{"compound": "YInGa4Al2N8", "space_group": "#8", "method": "MACE-MPA-0+D3(BJ) (machine-learned potential)", "transverse acoustic velocity vT in polycrystalline form [km s⁻¹]": 3.606, "θD from elastic constants [K]": 520.0}
{"compound": "In4BrClI2", "space_group": "#8", "method": "PET-OMat-S (machine-learned potential)", "transverse acoustic velocity vT in polycrystalline form [km s⁻¹]": 0.986, "θD from elastic constants [K]": 99.10}
{"compound": "Cr2Ti2HfZrN6", "space_group": "#5", "method": "MACE-MPA-0 (machine-learned potential)", "transverse acoustic velocity vT in polycrystalline form [km s⁻¹]": 3.539, "θD from elastic constants [K]": 545.2}
{"compound": "GaAlAsSb", "space_group": "#6", "method": "r²SCAN", "transverse acoustic velocity vT in polycrystalline form [km s⁻¹]": 2.839, "θD from elastic constants [K]": 316.5}
{"compound": "HfZrGe2O8", "space_group": "#82", "method": "MACE-MPA-0+D3(BJ) (machine-learned potential)", "transverse acoustic velocity vT in polycrystalline form [km s⁻¹]": 3.642, "θD from elastic constants [K]": 553.0}
{"compound": "ScNi2Al3", "space_group": "#164", "method": "PBEsol", "transverse acoustic velocity vT in polycrystalline form [km s⁻¹]": 3.107, "θD from elastic constants [K]": 427.9}
{"compound": "HfTi2N3", "space_group": "#71", "method": "PET-MAD-S 1.6 (machine-learned potential)", "transverse acoustic velocity vT in polycrystalline form [km s⁻¹]": 4.081, "θD from elastic constants [K]": 619.8}
{"compound": "Y2ScAl5N8", "space_group": "#1", "method": "MACE-MPA-0 (machine-learned potential)", "transverse acoustic velocity vT in polycrystalline form [km s⁻¹]": 3.990, "θD from elastic constants [K]": 578.1}
{"compound": "Na2BaMgPNO8", "space_group": "#143", "method": "PBE", "transverse acoustic velocity vT in polycrystalline form [km s⁻¹]": 3.234, "θD from elastic constants [K]": 465.1}
{"compound": "InGaTe5", "space_group": "#82", "method": "PET-OMat-S (machine-learned potential)", "transverse acoustic velocity vT in polycrystalline form [km s⁻¹]": 1.391, "θD from elastic constants [K]": 138.0}
{"compound": "Ga5AlP2NAs3", "space_group": "Pm", "method": "GFN1-xTB (tight binding)", "transverse acoustic velocity vT in polycrystalline form [km s⁻¹]": 2.749, "θD from elastic constants [K]": 330.0}
{"compound": "Sc3TiN4", "space_group": "Pm-3m", "method": "SevenNet-0 (machine-learned potential)", "transverse acoustic velocity vT in polycrystalline form [km s⁻¹]": 4.720, "θD from elastic constants [K]": 705.0}
{"compound": "Cr2TaNbO8", "space_group": "#44", "method": "MACE-MPA-0 (machine-learned potential)", "transverse acoustic velocity vT in polycrystalline form [km s⁻¹]": 3.728, "θD from elastic constants [K]": 553.5}
{"compound": "SiGe7", "space_group": "#215", "method": "MACE-MPA-0 (machine-learned potential)", "transverse acoustic velocity vT in polycrystalline form [km s⁻¹]": 2.981, "θD from elastic constants [K]": 347.3}
{"compound": "WSO6", "space_group": "#148", "method": "PBE", "transverse acoustic velocity vT in polycrystalline form [km s⁻¹]": 4.722, "θD from elastic constants [K]": 706.2}
{"compound": "Al2In2PAs3", "space_group": "#25", "method": "PET-OMAD-S (machine-learned potential)", "transverse acoustic velocity vT in polycrystalline form [km s⁻¹]": 2.555, "θD from elastic constants [K]": 291.7}